First-principles data

formula & symmetry & theory & result \\
\hline
tetragonal RbY₂Au₄ & I4/mmm & DFT-r2SCAN & theoretical density 9.90 g/cm3; energy relative to competing phases 75 meV atom⁻¹; cohesive energy of the solid 3.95 eV atom⁻¹; total DOS at the Fermi energy 0.56 per eV per atom \\
monoclinic SiTe & P2₁/c & r2SCAN+rVV10 & theoretical density 4.46 g/cm3; energy relative to competing phases 58 meV atom⁻¹; cohesive energy of the solid 3.68 eV atom⁻¹ \\
Y2C2Te & Cmcm & r2SCAN+rVV10 & theoretical density 5.57 g/cm3; energy relative to competing phases -64 meV atom⁻¹; cohesive energy of the solid 6.30 eV atom⁻¹; total DOS at the Fermi energy 0.36 per eV per atom \\
orthorhombic CsHf₁₂RhZn₃Bi₄ & Amm2 & r2SCAN+rVV10 & theoretical density 11.16 g/cm3; energy relative to competing phases 52 meV atom⁻¹; cohesive energy of the solid 5.16 eV atom⁻¹; total DOS at the Fermi energy 0.58 per eV per atom \\
orthorhombic TiNiB₃ & Cmcm & DFT-r2SCAN & theoretical density 5.55 g/cm3; energy relative to competing phases 46 meV atom⁻¹; cohesive energy of the solid 6.30 eV atom⁻¹; total DOS at the Fermi energy 0.32 per eV per atom \\
monoclinic Y₂Si(AsF₆)₄F₆ & C2/m & DFT-r2SCAN & theoretical density 3.66 g/cm3; cohesive energy of the solid 4.24 eV atom⁻¹ \\
cubic YTi₃₁C₃₂ & Pm3̄m & DFT-r2SCAN & theoretical density 4.93 g/cm3; energy relative to competing phases 38 meV atom⁻¹; cohesive energy of the solid 7.07 eV atom⁻¹; total DOS at the Fermi energy 0.12 per eV per atom \\
Cu3VO4 & C222 & r2SCAN+U & theoretical density 4.57 g/cm3; energy relative to competing phases 70 meV atom⁻¹ \\